Computed values

organosilicate glass (SiCOH) with one methyl group to three Si (modelled as Si30C10O55H30), reaction Si-O + NH3 → Si-NH2 + H-O of one molecule with one Si-O bond, at one 1.62 Å bond picked for a low transition state, with the attacked Si bonded to 4 O, and the leaving O to 2 Si at an angle of 122° to the bond / transition-state theory on r2SCAN+rVV10 (remark: not checked against measurements; the glass is a bond-switching model; may be several orders of magnitude too high; no tunnelling or back reaction) / log10 of the reaction rate per bond in s⁻¹ at 25 °C, in equilibrium with the gas at 1 bar: -7.4
amorphous-phase MgSiO<sub>3</sub>, reaction Si-O + H2O → Si-OH + H-O of one molecule with one Si-O bond, at one 1.71 Å bond selected for low product energy, attacked Si coordinated by 4 O, leaving O by 2 Si and 1 Mg, its other bonds at 112° and 112° to the breaking bond / transition-state theory on r2SCAN+rVV10 (remark: not checked against measurements; a learned potential made the glass; other bonds change too; the search is unsure in glasses with a metal; counted from a lower form of the glass; no tunnelling or back reaction) / log10 of the reaction rate per bond in s⁻¹ at 400 °C, in equilibrium with the gas at 1 bar: -10.1 / log10 of the reaction rate per bond in s⁻¹ at 900 °C, in equilibrium with the gas at 1 bar: -3.7
amorphous Si<sub>52</sub>N<sub>56</sub>H<sub>16</sub> (a model of Si-rich SiN:H at 13 at.% H concentration), reaction Si-N + H2O → Si-OH + H-N of one molecule with one Si-N bond, at one 1.81 Å bond picked for a low product, with the attacked Si bonded to 1 H, 2 N and 1 Si, and the leaving N to 3 Si at angles of 107° and 133° to the bond / transition-state theory on r2SCAN+rVV10 (remark: not checked against measurements; the glass is a bond-switching model; includes a lasting rearrangement of the glass; no tunnelling or back reaction) / log10 of the reaction rate per bond in s⁻¹ at 400 °C, in equilibrium with the gas at 1 bar: 0.7 / log10 of the reaction rate per bond in s⁻¹ at 900 °C, in equilibrium with the gas at 1 bar: 2.7
amorphous Hf2Si2O5N2, reaction Si-N + NH3 → Si-NH2 + H-N of one molecule with one Si-N bond, at one 1.7 Å bond picked as typical, with the attacked Si bonded to 2 O and 2 N, and the leaving N to 3 Si at angles of 122° and 123° to the bond / transition-state theory on r2SCAN+rVV10 (remark: not checked against measurements; a learned potential made the glass; other bonds change too; the search is unsure in glasses with a metal; rough, as the saddle's unstable mode wasn't resolved; the attacked bond doesn't fully break; a higher saddle may lie on the way; no tunnelling or back reaction) / log10 of the reaction rate per bond in s⁻¹ at 400 °C, in equilibrium with the gas at 1 bar: -14.5 / log10 of the reaction rate per bond in s⁻¹ at 900 °C, in equilibrium with the gas at 1 bar: -4.0
amorphous SiBCN with 8 at.% H (Si<sub>28</sub>B<sub>24</sub>N<sub>54</sub>C<sub>8</sub>H<sub>10</sub> model), reaction Si-C + HF → Si-F + H-C of one molecule with one Si-C bond, one reaction site chosen for its low-lying saddle point, scissile bond 1.82 Å, target Si with a first shell of 3 N and 1 C, leaving C with 1 B and 2 Si at 106° and 133° to the scissile bond / transition-state theory on r2SCAN+rVV10 (remark: not checked against measurements; the glass is a bond-switching model; other bonds change too; this glass's gap and easiest reactions may be those of defects; the attacked bond doesn't fully break; counted from a lower form of the glass; no tunnelling or back reaction) / log10 of the reaction rate per bond in s⁻¹ at 400 °C, in equilibrium with the gas at 1 bar: 10.0 / log10 of the reaction rate per bond in s⁻¹ at 900 °C, in equilibrium with the gas at 1 bar: 8.2
amorphous-phase HfO<sub>2</sub>, reaction Hf-O + H2O → Hf-OH + H-O of one molecule with one Hf-O bond, at one representative 2.2 Å Hf–O bond, attacked Hf coordinated by 6 O, leaving O by 4 Hf at 99°, 102° and 105° to that bond / transition-state theory on r2SCAN+rVV10 (remark: not checked against measurements; a learned potential made the glass; other bonds change too; the search is unsure in glasses with a metal; rough, as the saddle's unstable mode wasn't resolved; the attacked bond doesn't fully break; a higher saddle may lie on the way; no tunnelling or back reaction) / log10 of the reaction rate per bond in s⁻¹ at 400 °C, in equilibrium with the gas at 1 bar: -9.2 / log10 of the reaction rate per bond in s⁻¹ at 900 °C, in equilibrium with the gas at 1 bar: -2.7
amorphous-phase Y<sub>2</sub>Si<sub>2</sub>O<sub>7</sub>, reaction Si-O + H2O → Si-OH + H-O of one molecule with one Si-O bond, for a representative 1.64 Å bond between the Si under attack (bound to 4 O) and the leaving-group O (bound to 1 Si and 2 Y, at 97° and 124° to the bond) / transition-state theory on r2SCAN+rVV10 (remark: not checked against measurements; a learned potential made the glass; other bonds change too; may be several orders of magnitude too high; the search is unsure in glasses with a metal; the highest of 2 saddles; a higher saddle may lie on the way; no tunnelling or back reaction) / log10 of the reaction rate per bond in s⁻¹ at 25 °C, in equilibrium with the gas at 1 bar: -21.5
hydrogenated amorphous silicon (a-Si:H) containing 10% hydrogen (H<sub>12</sub>Si<sub>108</sub> supercell), reaction Si-H + HF → Si-F + H2 of one molecule with one Si-H bond, at one 1.49 Å bond picked for a low transition state, with the attacked Si bonded to H at 1.49, H at 1.49, Si at 2.30 and Si at 2.30 Å, and the leaving H to Si at 1.49 Å, the 1st of 2 such / transition-state theory on r2SCAN+rVV10 (remark: not checked against measurements; a learned potential made the glass; other bonds change too; some cells of the glass have a lower form; may be several orders of magnitude too high; the highest of 2 saddles; no tunnelling or back reaction) / log10 of the reaction rate per bond in s⁻¹ at 25 °C, in equilibrium with the gas at 1 bar: -10.0
amorphous-phase SrTiO<sub>3</sub>, reaction Ti-O + H2O → Ti-OH + H-O of one molecule with one Ti-O bond, at a representative 1.78 Å Ti–O bond, attacked Ti coordinated by 4 O, leaving O by 1 Ti and 3 Sr at 99°, 108° and 133° to the bond / transition-state theory on r2SCAN+rVV10 (remark: not checked against measurements; a learned potential made the glass; other bonds change too; the search is unsure in glasses with a metal; the attacked bond doesn't fully break; no tunnelling or back reaction) / log10 of the reaction rate per bond in s⁻¹ at 400 °C, in equilibrium with the gas at 1 bar: 0.6 / log10 of the reaction rate per bond in s⁻¹ at 900 °C, in equilibrium with the gas at 1 bar: 2.4
amorphous-phase Si<sub>4</sub>O<sub>5</sub>N<sub>2</sub>, reaction Si-O + NH3 → Si-NH2 + H-O of one molecule with one Si-O bond, single site chosen for a low-energy TS and product: bond length 1.67 Å, Si under attack bound to 3 O and 1 N, departing O bound to 2 Si with a bond angle of 91° / transition-state theory on r2SCAN+rVV10 (remark: not checked against measurements; a learned potential made the glass; other bonds change too; may be several orders of magnitude too high; the highest of 2 saddles; no tunnelling or back reaction) / log10 of the reaction rate per bond in s⁻¹ at 25 °C, in equilibrium with the gas at 1 bar: -1.1
amorphous SiOₓ with x = 1.5 (modelled as Si44O66), reaction Si-Si + NH3 → Si-NH2 + H-Si of one molecule with one Si-Si bond, at one 2.34 Å bond picked as typical, with the attacked Si bonded to 2 O and 2 Si, and the leaving Si to 4 Si at angles of 96°, 97° and 104° to the bond / transition-state theory on r2SCAN+rVV10 (remark: not checked against measurements; the glass is a bond-switching model; other bonds change too; may be several orders of magnitude too high; the highest of 2 saddles; no tunnelling or back reaction) / log10 of the reaction rate per bond in s⁻¹ at 25 °C, in equilibrium with the gas at 1 bar: -41.2
amorphous-phase Si<sub>2</sub>N<sub>2</sub>O, reaction Si-O + NH3 → Si-NH2 + H-O of one molecule with one Si-O bond, one typical bond, r = 1.61 Å, θ(Si–O–Si) = 163°, nearest neighbors of attacked Si: 1 O and 3 N, of leaving O: 2 Si / transition-state theory on r2SCAN+rVV10 (remark: not checked against measurements; a learned potential made the glass; other bonds change too; may be several orders of magnitude too high; the highest of 2 saddles; a higher saddle may lie on the way; no tunnelling or back reaction) / log10 of the reaction rate per bond in s⁻¹ at 25 °C, in equilibrium with the gas at 1 bar: -46.4
BPSG with an atomic ratio B:P:Si = 3:2:14 (modeled as Si<sub>28</sub>B<sub>6</sub>P<sub>4</sub>O<sub>75</sub>), reaction Si-O + H2O → Si-OH + H-O of one molecule with one Si-O bond, one representative site, d(Si–O) = 1.61 Å, ∠Si–O–Si = 144°, attacked Si bound to 4 O, leaving O to 2 Si / transition-state theory on r2SCAN+rVV10 (remark: not checked against measurements; the glass is a bond-switching model; other bonds change too; may be several orders of magnitude too high; no tunnelling or back reaction) / log10 of the reaction rate per bond in s⁻¹ at 25 °C, in equilibrium with the gas at 1 bar: -20.7
amorphous Al3O3N, reaction Al-O + H2O → Al-OH + H-O of one molecule with one Al-O bond, at one 1.74 Å bond picked for a low transition state, with the attacked Al bonded to 3 O and 1 N, and the leaving O to 3 Al at angles of 117° and 126° to the bond / transition-state theory on r2SCAN+rVV10 (remark: not checked against measurements; a learned potential made the glass; other bonds change too; may be several orders of magnitude too high; the search is unsure in glasses with a metal; the attacked bond doesn't fully break; no tunnelling or back reaction) / log10 of the reaction rate per bond in s⁻¹ at 25 °C, in equilibrium with the gas at 1 bar: 0.3
Si<sub>32</sub>P<sub>4</sub>O<sub>74</sub> model of phosphosilicate glass with one phosphorus atom per eight silicon atoms, reaction P=O + NH3 → P(NH2)-OH of one molecule with one P=O bond, at one 1.45 Å bond picked for a low transition state and for a low product, with the attacked P bonded to 4 O, and the double bond's O to 1 P / transition-state theory on r2SCAN+rVV10 (remark: not checked against measurements; the glass is a bond-switching model; other bonds change too; may be several orders of magnitude too high; no tunnelling or back reaction) / log10 of the reaction rate per bond in s⁻¹ at 25 °C, in equilibrium with the gas at 1 bar: -18.0
amorphous-phase Ta<sub>2</sub>O<sub>5</sub>, reaction Ta-O + H2O → Ta-OH + H-O of one molecule with one Ta-O bond, one representative site, d(Ta–O) = 1.81 Å, ∠Ta–O–Ta = 141°, attacked Ta bound to 5 O, leaving O to 2 Ta / transition-state theory on r2SCAN+rVV10 (remark: not checked against measurements; a learned potential made the glass; other bonds change too; may be several orders of magnitude too high; the search is unsure in glasses with a metal; the attacked bond doesn't fully break; no tunnelling or back reaction) / log10 of the reaction rate per bond in s⁻¹ at 25 °C, in equilibrium with the gas at 1 bar: -10.9
amorphous SiO2 with one OH group to six Si (modelled as Si36O75H6), reaction Si-OH + NH3 → Si-NH2 + H2O of one molecule with one Si-OH bond, at one 1.62 Å bond picked for a low product, with the attacked Si bonded to 4 O, and the leaving O to 1 H and 1 Si at an angle of 114° to the bond / transition-state theory on r2SCAN+rVV10 (remark: not checked against measurements; the glass is a bond-switching model; other bonds change too; the highest of 2 saddles; no tunnelling or back reaction) / log10 of the reaction rate per bond in s⁻¹ at 400 °C, in equilibrium with the gas at 1 bar: -4.1 / log10 of the reaction rate per bond in s⁻¹ at 900 °C, in equilibrium with the gas at 1 bar: -0.3
amorphous-phase TiSi<sub>2</sub>O<sub>6</sub>, reaction Ti-O + H2O → Ti-OH + H-O of one molecule with one Ti-O bond, one representative site: d(Ti–O) = 1.79 Å, ∠Ti–O–Si = 165°, attacked Ti neighbors 4 O, leaving O neighbors 1 Si + 1 Ti / transition-state theory on r2SCAN+rVV10 (remark: not checked against measurements; a learned potential made the glass; other bonds change too; may be several orders of magnitude too high; the search is unsure in glasses with a metal; the attacked bond doesn't fully break; counted from a lower form of the glass; no tunnelling or back reaction) / log10 of the reaction rate per bond in s⁻¹ at 25 °C, in equilibrium with the gas at 1 bar: -8.3
hydrogenated amorphous silicon carbonitride (SiCN:H) with 39% H (modelled as Si36N22C28H54), reaction Si-CH3 + NH3 → Si-NH2 + CH4 of one molecule with one Si-CH3 bond, at one 1.87 Å bond picked as typical, with the attacked Si bonded to 2 N and 2 C, and the leaving C to 3 H and 1 Si at angles of 107°, 111° and 115° to the bond / transition-state theory on r2SCAN+rVV10 (remark: not checked against measurements; the glass is a bond-switching model; other bonds change too; may be several orders of magnitude too high; no tunnelling or back reaction) / log10 of the reaction rate per bond in s⁻¹ at 25 °C, in equilibrium with the gas at 1 bar: -32.4
a-SiOₓ (x = 1.75, Si<sub>40</sub>O<sub>70</sub> model), reaction Si-O + NH3 → Si-NH2 + H-O of one molecule with one Si-O bond, single representative bond, d(Si–O) = 1.63 Å, ∠Si–O–Si = 147°, attacked Si bonded to 3 O + 1 Si, leaving O to 2 Si / transition-state theory on r2SCAN+rVV10 (remark: not checked against measurements; the glass is a bond-switching model; other bonds change too; the attacked bond doesn't fully break; no tunnelling or back reaction) / log10 of the reaction rate per bond in s⁻¹ at 400 °C, in equilibrium with the gas at 1 bar: -9.8 / log10 of the reaction rate per bond in s⁻¹ at 900 °C, in equilibrium with the gas at 1 bar: -3.5
amorphous-phase Al<sub>2</sub>SiO<sub>5</sub>, reaction Al-O + H2O → Al-OH + H-O of one molecule with one Al-O bond, one representative bond, d(Al–O) = 1.81 Å, forming ∠Al–O–Al = 110° and 115°, attacked Al bound to 4 O, leaving O to 3 Al / transition-state theory on r2SCAN+rVV10 (remark: not checked against measurements; a learned potential made the glass; other bonds change too; may be several orders of magnitude too high; the search is unsure in glasses with a metal; the attacked bond doesn't fully break; no tunnelling or back reaction) / log10 of the reaction rate per bond in s⁻¹ at 25 °C, in equilibrium with the gas at 1 bar: -22.9
amorphous-phase LaAlO<sub>3</sub>, reaction La-O + NH3 → La-NH2 + H-O of one molecule with one La-O bond, at one 2.37 Å bond picked for a low product, with the attacked La bonded to 6 O, and the leaving O to 4 La at angles of 96°, 115° and 138° to the bond / transition-state theory on r2SCAN+rVV10 (remark: not checked against measurements; a learned potential made the glass; other bonds change too; may be several orders of magnitude too high; the search is unsure in glasses with a metal; the attacked bond doesn't fully break; no tunnelling or back reaction) / log10 of the reaction rate per bond in s⁻¹ at 25 °C, in equilibrium with the gas at 1 bar: -15.0
amorphous-phase Na<sub>2</sub>Si<sub>2</sub>O<sub>5</sub>, reaction Si-O + H2O → Si-OH + H-O of one molecule with one Si-O bond, for a representative 1.63 Å bond between the Si under attack (bound to 4 O) and the leaving-group O (bound to 2 Si and 1 Na, at 117° and 122° to the bond) / transition-state theory on r2SCAN+rVV10 (remark: not checked against measurements; a learned potential made the glass; other bonds change too; may be several orders of magnitude too high; the search is unsure in glasses with a metal; the highest of 2 saddles; rough, as the saddle's unstable mode wasn't resolved; a higher saddle may lie on the way; no tunnelling or back reaction) / log10 of the reaction rate per bond in s⁻¹ at 25 °C, in equilibrium with the gas at 1 bar: -23.6
a-SiOC (9 at.% C, H-free, Si<sub>42</sub>C<sub>10</sub>O<sub>64</sub> supercell), reaction Si-C + NH3 → Si-NH2 + H-C of one molecule with one Si-C bond, for cleavage of one typical Si–C bond of length 1.97 Å, Si center bound to 3 O and 1 C, departing C bound to 4 Si, angles at C of 100°, 110° and 111° to the bond / transition-state theory on r2SCAN+rVV10 (remark: not checked against measurements; the glass is a bond-switching model; other bonds change too; may be several orders of magnitude too high; rough, as the saddle's unstable mode wasn't resolved; no tunnelling or back reaction) / log10 of the reaction rate per bond in s⁻¹ at 25 °C, in equilibrium with the gas at 1 bar: -55.0